DFT results

## CO2 adsorbed on Ir(111)
rev-vdW-DF2 results
oxygen–carbon bond length in the adsorbate: 1.17 angstrom

## CO₂(ads) on O-precovered Ru(0001) with an O areal density of 9.8 × 10^14 cm⁻², 1.02 nm² of surface per periodic cell
rev-vdW-DF2 results
oxygen–carbon bond length in the adsorbate: 1.17 angstrom